Simulation summary

orthorhombic Si5C (space group Fmmm)
functional: r2SCAN
formation energy: 0.48 eV/atom

monoclinic ordered RuAl1.5Ga0.5 (space group C2)
functional: TPSS
formation energy: -0.65 eV/atom

monoclinic PdSnS4 (space group P2/m)
functional: HSE06+D3(BJ)
remark: doubtful: it includes the strain energy of another functional's geometry
formation energy: -0.42 eV/atom

tetragonal Sr3Al2O6 (tristrontium aluminate) (space group I4/mmm)
functional: PBEsol+D3(BJ)
remark: doubtful: it includes the strain energy of another functional's geometry
formation energy: -3.18 eV/atom
lab value: Sr3Al2O6 (Pa-3): formation enthalpy = -844.79 kcal/mol (298 K)

trigonal Ag7Ni2Sn3 (space group P3m1)
functional: PET-OMat-S (machine-learned potential)
formation energy: 0.16 eV/atom

tetragonal Ta4GaB (space group P4/mcc)
functional: BLYP
remark: doubtful: it includes the strain energy of another functional's geometry
formation energy: -0.32 eV/atom

Nb4SiC3 (space group P63/mmc)
functional: PBEsol
formation energy: -0.65 eV/atom

trigonal Mg3Hg3S4Te2 (space group P3m1)
functional: PBEsol
formation energy: -0.68 eV/atom

orthorhombic TiN2 (titanium dinitride) (space group Pnnm)
functional: MACE-MPA-0 (machine-learned potential)
formation energy: -0.81 eV/atom

trigonal BaHgCu2P2 (space group P-3m1)
functional: OFR2
formation energy: -0.33 eV/atom

Fe3Ni (space group P4/mmm)
functional: MACE-MPA-0 (machine-learned potential)
formation energy: 0.02 eV/atom

Ti3Co2PdSi3 (space group Cm)
functional: PET-OMat-S (machine-learned potential)
formation energy: -0.41 eV/atom

orthorhombic Ta6MoW4Ir (space group Imm2)
functional: HSE06
formation energy: -0.28 eV/atom

orthorhombic Sr3VN3 (space group Cmcm)
functional: PBEsol
formation energy: -1.02 eV/atom

tetragonal TiMo4Ge3 (space group I4/mmm)
functional: optB88-vdW
remark: doubtful: it includes the strain energy of another functional's geometry
formation energy: 0.03 eV/atom

cubic SrCaFeSnO6 (space group F-43m)
functional: LAK
remark: doubtful: it includes the strain energy of another functional's geometry
formation energy: -2.34 eV/atom

36H-silicon carbide
functional: PET-MAD-S 1.6+D3(BJ) (machine-learned potential)
formation energy: -0.36 eV/atom
lab value: SiC (3C, F-43m): formation enthalpy = -62.7 kJ/mol (298 K)

monoclinic C6H12N2Te4Sn (space group C2/c)
functional: rVV10
formation energy: 0.01 eV/atom

InGa2 (space group I4/mmm)
functional: HSE06
remark: doubtful: it relaxed to a cell whose proportions differ from the given one's by over 8%
formation energy: 0.06 eV/atom

K2NiF4-type dicalcium silicate
functional: TM
formation energy: -3.07 eV/atom
lab value: Ca2SiO4 (monoclinic, P21/c): formation enthalpy = -2255.2 kJ/mol, or -3.3391 eV/atom (298 K)

Zn5SeTe4 (space group I-4)
functional: WC
formation energy: -0.34 eV/atom

tetragonal ZnSc2Zr (space group P4/mmm)
functional: r2SCAN
formation energy: -0.21 eV/atom

tetragonal Cs2HfClBr5 (space group I4mm)
functional: HSE06
formation energy: -1.95 eV/atom

trigonal Ag2CdSTe (space group P3m1)
functional: LDA
remark: doubtful: it includes the strain energy of another functional's geometry
formation energy: -0.12 eV/atom